| Formula | System | Theory | Remark | Result |
|---|---|---|---|---|
| silicon vacancy close to the Si(110)/SiO$_{2}$ interface | 6.7 Å into the Si from interface 1, at a site bonded to 4 Si | HSE06 | one site in one model; a nearby site is lower; a lower state of another sort isn't counted; this method missed its lab check | (-1/-2) charge transition level above the Si VBM 0.92 eV; E$_{C}$ − E$_{t}$ (-1/-2, Si) 0.20 eV; E(-1/-2) − E$_{V}$, with E$_{V}$ of amorphous SiO$_{2}$ 4.47 eV; depth of the (-1/-2) defect level below the conduction band edge of amorphous SiO$_{2}$ 3.00 eV |
| O vacancy close to the Si(001)/Al$_{2}$O$_{3}$ interface | Al$_{2}$O$_{3}$/Si(001) interface 1 (upper Si face), 1.4 Å into the a-Al$_{2}$O$_{3}$, site coordinated by 2 Al and 1 Si | HISS | one site in one model; a nearby site is lower; a lower state of another sort isn't counted; the same calculation in HSE06 missed its lab check | (+1/0) charge transition level above the Si VBM 1.00 eV |
| N vacancy with added 2 H near the interface of Si3N4 on Si(001) | in the silicon, 0.1 Å away from interface 1 | HSE06 | one site in one model; one charge is only metastable; this method missed its lab check | (0/-1) charge transition level above the Si VBM 1.22 eV |
| Si dangling bond (backed by three Si) near the interface of HfO2/nitrided SiO2 on Si(001) | interface 4 (lower Si(001) face in contact with SiO$_{2}$), 0.5 Å into the Si | HSE06 | one site in one model; this method failed its lab check | (+1/0) charge transition level above the Si VBM 0.01 eV; E$_{C}$ − E$_{t}$ (+1/0, Si) 1.11 eV; E(+1/0) − E$_{V}$, with E$_{V}$ of amorphous HfO$_{2}$ 3.15 eV; depth of the (+1/0) defect level below the conduction band edge of amorphous HfO$_{2}$ 2.41 eV; E(+1/0) − E$_{V}$, with E$_{V}$ of amorphous SiO$_{2}$ 3.97 eV; depth of the (+1/0) defect level below the conduction band edge of amorphous SiO$_{2}$ 3.51 eV |